DFT (r2SCAN) gives Y$_{3}$Sc$_{5}$ intermetallic (No. 25) a Bader volume averaged over Y sites of 28.6 Å³ and a Bader volume averaged over Sc sites of 27.2 Å³.
DFT (r2SCAN) predicts that YRh$_{4}$Zn$_{3}$ intermetallic (No. 123) has a Bader volume averaged over Y sites of 12.6 Å³, a Bader volume averaged over Rh sites of 17.8 Å³ and a Bader volume averaged over Zn sites of 11.6 Å³.
r2SCAN+rVV10 predicts that C18H16FNO (P21) has a Bader volume averaged over C sites of 10.1 Å³, a Bader volume averaged over H sites of 6.6 Å³, a Bader volume averaged over O sites of 12.4 Å³, a Bader volume averaged over N sites of 11.4 Å³ and a Bader volume averaged over F sites of 16.5 Å³.
DFT (r2SCAN) predicts that Zn$_{5}$Ga$_{4}$Al intermetallic (No. 59) has a Bader volume averaged over Zn sites of 15.5 Å³, a Bader volume averaged over Ga sites of 18.8 Å³ and a Bader volume averaged over Al sites of 13.2 Å³.
r2SCAN+rVV10 gives Ag$_{2}$HgS$_{2}$Se$_{2}$Sn (No. 42) a Bader volume averaged over Ag sites of 22.8 Å³, a Bader volume averaged over Hg sites of 26.1 Å³, a Bader volume averaged over Sn sites of 20.3 Å³, a Bader volume averaged over Se sites of 30.9 Å³ and a Bader volume averaged over S sites of 26.8 Å³.
DFT (r2SCAN) gives Y$_{3}$Co$_{2}$Ni intermetallic (No. 123) a Bader volume averaged over Y sites of 15.7 Å³, a Bader volume averaged over Co sites of 23.0 Å³ and a Bader volume averaged over Ni sites of 22.8 Å³.
DFT (r2SCAN) predicts that Ba$_{4}$Sr$_{5}$Ca$_{2}$ intermetallic (No. 12) has a Bader volume averaged over Ba sites of 55.3 Å³, a Bader volume averaged over Sr sites of 56.0 Å³ and a Bader volume averaged over Ca sites of 67.2 Å³.
r2SCAN+rVV10 predicts that mercury indium uranium chloride (HgInUCl$_{6}$) (No. 163) has a Bader volume averaged over Hg sites of 40.5 Å³, a Bader volume averaged over In sites of 33.3 Å³, a Bader volume averaged over U sites of 17.6 Å³ and a Bader volume averaged over Cl sites of 33.6 Å³.